pristine cubic TaN(100), distorted, reaction Hf(NEtMe)4 → C12H31HfN4* + H* (by C-H scission, with the H going to the surface's N; Hf(NEtMe)4 = tetrakis(ethylmethylamido)hafnium), 1.54 nm² supercell / RPBE//r2SCAN+rVV10 (remark: r2SCAN+rVV10 missed its lab check on barriers; a structure isn't fully relaxed; its electronic state is in doubt; the ideal slab's distortion is peculiar to this cell) / ΔE‡ (from the adsorbed state): 1.12 eV / ΔETS (vs. separated reactants): 1.54 eV
clean (110) facet of Mo, H2 adsorbed on a full inhibitor layer of 2,2,6,6-tetramethyl-3,5-heptanedione (enol) (bound by Hthd → C11H19O2* + ½ H2; 1.3 per nm²), 1.54 nm² supercell / r2SCAN+rVV10 (remark: this method missed its lab check on layers' densities and losses; a bond of the adsorbed molecule is much longer than in the gas) / adsorption energy of the intact molecule, negative when bound: -0.48 eV
OH-terminated wurtzite ZnO(0001) with a bridging hydroxyl density of 5.6 nm⁻², reaction [C6H5N]H* + Hf(NMe2)4 → [C6H5N]Hf(NMe2)3* + HNMe2 (Hf(NMe2)4 = tetrakis(dimethylamido)hafnium) at a full inhibitor layer of aniline (bound by aniline + OH* → C6H6N* + H2O; 4.9 per nm²), 1.44 nm² supercell / optB88-vdW//r2SCAN+rVV10 (remark: not checked against measurements; from a constrained structure, not a true saddle; the polar slab has an unscreened field) / ΔETS (vs. separated reactants): 6.88 eV / ΔE‡ (from the adsorbed state): 7.75 eV
Si0.5Ge0.5(100), with OH on each dimer's Si and H on its Ge, on alternate sides of the row, reaction HfCl4 → HfCl3* + Cl* (opening one of the surface's Si-Si bonds), 1.22 nm² cell / optB88-vdW//r2SCAN+rVV10 (remark: not checked against measurements; one random arrangement of the alloy) / reaction energy to the adsorbed products, relative to the separated reactants: 1.22 eV
clean (111) facet of Rh, reaction MoO2Cl2 → MoOCl2* + O* at a full inhibitor layer of butanethiol (bound by BuSH → C4H9S* + ½ H2; 7.0 per nm²), 0.99 nm² supercell, gas pressure 10 Pa / transition-state theory on optB88-vdW//r2SCAN+rVV10 (remark: not checked against measurements; an inhibitor lifts off the surface, over an unknown barrier; from a constrained structure, not a true saddle; includes a rearrangement of the surface; its electronic state is in doubt; r2SCAN+rVV10's magnetism here may be an artefact; the final products' energy is unknown; the inhibitors move aside, over an unknown barrier; with estimated vibrations) / log10 of the net rate per site in s⁻¹ at 250 °C, ignoring competing reactions: -48.1 / log10 of the net rate per site in s⁻¹ at 400 °C, ignoring competing reactions: -37.4 / log10 of the net rate per site in s⁻¹ at 550 °C, ignoring competing reactions: -30.5
TiN (100), bare, full inhibitor layer of pinacolborane (bound by HBpin → HBpin*), 1.78 nm² slab cell, inhibitor loading 2.2 molecules/nm² / r2SCAN+rVV10 (remark: its electronic state is in doubt) / mean d_B-N at the adsorbate-surface interface: 1.54 Å / mean d_O-Ti at the adsorbate-surface interface: 2.19 Å / mean Bader charge summed over the atoms of a molecule's largest adsorbed fragment: -0.04 e / change in the cell's dipole moment from the uninhibited surface (positive if its positive end points outward): 0.44 e Å
amorphous Si3N4 with 4.3 NH2 and 4.3 NH per 100 Å² of surface, reaction N-H* + SiHCl3 → N-SiHCl2* + HCl, 1.16 nm² supercell, gas pressure 10 Pa / transition-state theory on optB88-vdW//r2SCAN+rVV10 (remark: r2SCAN+rVV10 missed its lab check on sticking probabilities; a lower path may exist; an adduct forms first, over the path's highest saddle; includes a surface proton's move; its edge-sharing tetrahedra may be unusually reactive; one patch of a glass that a learned potential made; the adsorbed by-product has given its proton to another atom; the slab has a lower form) / log10 of the net rate per site in s⁻¹ at 150 °C, ignoring competing reactions: 1.9 / log10 of the net rate per site in s⁻¹ at 250 °C, ignoring competing reactions: 1.4 / log10 of the net rate per site in s⁻¹ at 350 °C, ignoring competing reactions: 1.1 / log10 of the net rate per site in s⁻¹ at 450 °C, ignoring competing reactions: 0.8
clean (0001) facet of Ru, tetrakis(dimethylamido)hafnium adsorbed on a full inhibitor layer of p-toluidine (bound by toluidine → C7H8N* + ½ H2; 1.9 per nm²), less one molecule per cell,, 1.57 nm² supercell / r2SCAN+rVV10 (remark: not checked against measurements) / adsorption energy of the intact molecule, negative when bound: -2.41 eV
m-ZrO2(-111) hydroxylated with 4.5 bridging OH nm⁻², reaction Ru(acac)2(CO)2 → Ru(acac)2(CO)* + CO (Ru(acac)2(CO)2 = bis(acetylacetonato)dicarbonylruthenium), 1.33 nm² supercell, gas pressure 10 Pa / transition-state theory on ωB97M-V//r2SCAN+rVV10 (remark: r2SCAN+rVV10 missed its lab check on sticking probabilities; crowded by its periodic images; includes a rearrangement of the surface; the adsorbed molecule has a nearly broken bond; with estimated vibrations) / base-10 logarithm of the unimolecular rate constant from the adsorbed state in s⁻¹ at 250 °C: -10.0
amorphous InGaZnO4 with 6.9 OH per 100 Å² of surface, reaction O-H* + MoOCl4 → O-MoOCl3* + HCl, 1.16 nm² supercell, gas pressure 10 Pa / transition-state theory on ωB97M-V//r2SCAN+rVV10 (remark: r2SCAN+rVV10 missed its lab check on sticking probabilities; a higher saddle may lie on the way; an unconfirmed saddle; from a constrained structure, not a true saddle; includes a rearrangement of the surface; one patch of a glass that a learned potential made; other bonds change too; the adsorbed molecule has a nearly broken bond; the slab has a lower form; with estimated vibrations) / log10 of the net rate per site in s⁻¹ at 150 °C, ignoring competing reactions: -7.8 / log10 of the net rate per site in s⁻¹ at 250 °C, ignoring competing reactions: -3.7 / log10 of the net rate per site in s⁻¹ at 350 °C, ignoring competing reactions: -0.9 / log10 of the net rate per site in s⁻¹ at 450 °C, ignoring competing reactions: 1.1
amorphous MoO3 with 4.1 OH per nm² (a model of molybdenum's native oxide), carrying the product of Ru(PhEt)(Et-chd) → Ru(PhEt)* + Et-chd, reaction Ru(PhEt)* + H2 → RuH(PhEt·H)*, 1.46 nm² cell / rev-vdW-DF2//r2SCAN+rVV10 (remark: not checked against measurements; a lower path may exist; an approximate top, which may be no true saddle; one patch of a glass that a learned potential made; the precursor's own reaction is doubtful) / ΔETS (vs. separated reactants): 1.02 eV
amorphous HfO2 with 6.7 OH per 100 Å² of surface, reaction [C6H6N]* + GaCl3 → Cl* + [C6H6N]GaCl2 at a full inhibitor layer of aniline (bound by aniline + OH* → C6H6N* + H2O; 4.2 per nm²), 1.19 nm² supercell, gas pressure 10 Pa / transition-state theory on optB88-vdW//r2SCAN+rVV10 (remark: not checked against measurements; from a constrained structure, not a true saddle; one patch of a glass that a learned potential made; the top may be a constrained point on the way into the layer; with estimated vibrations) / kB T² d ln k/dT for the reaction from the adsorbed state at 250 °C: 0.95 eV / base-10 logarithm of the unimolecular rate constant from the adsorbed state in s⁻¹ at 250 °C: 4.0 / log10 of the reactive uptake coefficient at 250 °C: -4.3
amorphous WO3 with 4.1 OH per nm² (a model of tungsten's native oxide), carrying the product of O-H* + Mo(NtBu)2(NMe2)2 → O-Mo(NtBu)2(NMe2)* + HNMe2, reaction Mo(NtBu)2(NMe2)* + H2 → MoH(NtBu)(NHtBu)(NMe2)*, 1.46 nm² cell, gas at 10 Pa / transition-state theory on optB88-vdW//r2SCAN+rVV10 (remark: not checked against measurements; one patch of a glass that a learned potential made; the precursor's own reaction is doubtful; the product can fall back, so it assumes a further step that takes 1 s; with estimated vibrations) / log10 of the net rate per site in s⁻¹ at 150 °C, ignoring competing reactions: -16.3 / log10 of the net rate per site in s⁻¹ at 250 °C, ignoring competing reactions: -12.7 / log10 of the net rate per site in s⁻¹ at 350 °C, ignoring competing reactions: -11.5 / log10 of the net rate per site in s⁻¹ at 450 °C, ignoring competing reactions: -11.5
bare Pnma-NiSi(010) (b < a, c), MoO2Cl2 adsorbed, 1.13 nm² supercell, gas pressure 10 Pa / transition-state theory on rev-vdW-DF2//r2SCAN+rVV10 (remark: not checked against measurements; a structure isn't fully relaxed; includes a rearrangement of the surface; the adsorbed molecule has a nearly broken bond; the slab has a lower form) / log₁₀ of the equilibrium fractional surface coverage of the undissociated molecule at 250 °C, reactions excluded: 0.0
clean (110) facet of W, reaction Mo(NtBu)2(NMe2)2 → Mo(NtBu)(NMe2)2* + NtBu* (Mo(NtBu)2(NMe2)2 = bis(tert-butylimido)bis(dimethylamido)molybdenum) at a full inhibitor layer of butanethiol (bound by BuSH → C4H9S* + ½ H2; 6.1 per nm²), 1.48 nm² supercell / optB88-vdW//r2SCAN+rVV10 (remark: not checked against measurements; a surface atom is drawn up, over an unknown barrier; the top may be a constrained point on the way into the layer) / ΔETS (vs. separated reactants): 8.65 eV / increase in TS energy caused by the inhibitor, relative to the uninhibited surface, each at its best site: 13.14 eV
TiC (100), bare, (cyclopentadienyl)tris(dimethylamido)hafnium adsorbed, 1.21 nm² supercell / optB88-vdW//r2SCAN+rVV10 (remark: not checked against measurements) / adsorption energy of the intact molecule, negative when bound: -1.61 eV
clean (111) facet of Cu, bis(ethylcyclopentadienyl)ruthenium adsorbed on a full inhibitor layer of 1-hexene (bound by BuCHCH2 → C6H11* + ½ H2; 2.7 per nm²), 1.48 nm² supercell, gas pressure 10 Pa / transition-state theory on rev-vdW-DF2//r2SCAN+rVV10 (remark: not checked against measurements; with estimated vibrations) / log₁₀ of the equilibrium fractional surface coverage of the undissociated molecule at 250 °C, reactions excluded: -7.8
amorphous Al2O3 with 7.2 OH per 100 Å² of surface, tetrakis(dimethylamido)molybdenum adsorbed on a full inhibitor layer of acetic acid (bound by AcOH + OH* → C2H3O2* + H2O; 5.4 per nm²), 1.11 nm² supercell / HSE06-D3(BJ)//r2SCAN+rVV10 (remark: not checked against measurements; one patch of a glass that a learned potential made; the reference layer relaxed to a lower form; the slab has a lower form) / adsorption energy of the intact molecule, negative when bound: -0.64 eV
amorphous Ta2O5 with 4.7 OH per 100 Å² of surface, MoO2Cl2 adsorbed on a full inhibitor layer of acetylacetone (enol) (bound by Hacac + OH* → C5H7O2* + H2O; 3.1 per nm²), 1.27 nm² supercell / r2SCAN+rVV10 (remark: not checked against measurements; one patch of a glass that a learned potential made; the adsorbed precursor has a lower state, perhaps behind a barrier; the slab has a lower form) / adsorption energy of the intact molecule, negative when bound: -1.02 eV
Cl-capped silicon (100)-(2×1) surface, one Cl on each atom of the dimers, reaction Ru(PhEt)(Et-chd) → Ru(PhEt)* + Et-chd (Ru(PhEt)(Et-chd) = (1-ethyl-1,4-cyclohexadiene)(ethylbenzene)ruthenium), 1.18 nm² supercell, gas pressure 10 Pa / transition-state theory on rev-vdW-DF2//r2SCAN+rVV10 (remark: this method missed its lab check on sticking probabilities; a lower path may exist; a spin crossing wasn't calculated; an electron probably moves on adsorption; crowded by its periodic images) / log10 of the net rate per site in s⁻¹ at 150 °C, ignoring competing reactions: -18.0 / log10 of the net rate per site in s⁻¹ at 250 °C, ignoring competing reactions: -14.7 / log10 of the net rate per site in s⁻¹ at 350 °C, ignoring competing reactions: -12.3 / log10 of the net rate per site in s⁻¹ at 450 °C, ignoring competing reactions: -10.6
hydroxylated h-La2O3(0001) with 10.0 OH nm⁻², reaction O-H* + Hf(NMe2)4 → O-Hf(NMe2)3* + HNMe2 (Hf(NMe2)4 = tetrakis(dimethylamido)hafnium) at a full inhibitor layer of aniline (bound by aniline + OH* → C6H6N* + H2O; 3.3 per nm²), 1.20 nm² supercell / rev-vdW-DF2//r2SCAN+rVV10 (remark: not checked against measurements; a product has no bond to the surface, and might desorb; a surface atom is drawn up, over an unknown barrier; the slab has a lower form; the surface has many forms, and lower ones may exist) / reaction energy to the adsorbed products, relative to the separated reactants: 1.34 eV
bare β-Mo2N(001), reaction MoCl5 → MoCl4* + Cl*, 1.44 nm² supercell / RPBE//r2SCAN+rVV10 (remark: r2SCAN+rVV10 missed its lab check on barriers; its electronic state is in doubt; r2SCAN+rVV10's magnetism here may be an artefact; the slab has a lower form) / ΔE‡ (from the adsorbed state): 0.35 eV / ΔETS (vs. separated reactants): -4.06 eV
bare tetragonal W2N(001), of the β-Mo2N type, reaction Hf(NMe2)4 → C8H23HfN4* + H* (by C-H scission, on the surface's metal atoms; Hf(NMe2)4 = tetrakis(dimethylamido)hafnium), 1.46 nm² cell, gas at 10 Pa / transition-state theory on rev-vdW-DF2//r2SCAN+rVV10 (remark: this method missed its lab check on sticking probabilities; its electronic state is in doubt; the slab has a lower form) / kB T² d ln k/dT for the reaction from the adsorbed state at 250 °C: 0.37 eV / base-10 logarithm of the unimolecular rate constant from the adsorbed state in s⁻¹ at 250 °C: 9.7 / log10 of the backward rate constant (s⁻¹) at 250 °C: 1.8 / log10 of the reactive uptake coefficient at 250 °C: 0.0
methylated a-SiO2 (SiOCH model) with 2.8 Si-CH3 and 1.4 OH per nm², tris(tert-butoxy)(hydroxy)silane adsorbed on a full inhibitor layer of (dimethylamino)trimethylsilane (bound by SiMe3(NMe2) + H* → SiC3H9* + C2H7N; 0.7 per nm²), 1.45 nm² supercell / transition-state theory on HSE06-D3(BJ)//r2SCAN+rVV10 (remark: not checked against measurements; one patch of a glass that a learned potential made; the slab may have a lower form; with estimated vibrations) / Arrhenius activation energy Ea,des for desorption of the intact molecule, T = 250 °C: 0.88 eV / log10 of the first-order rate constant for molecular desorption in s⁻¹ at 150 °C: 9.1 / log10 of the first-order rate constant for molecular desorption in s⁻¹ at 250 °C: 11.1 / log10 of the first-order rate constant for molecular desorption in s⁻¹ at 350 °C: 12.5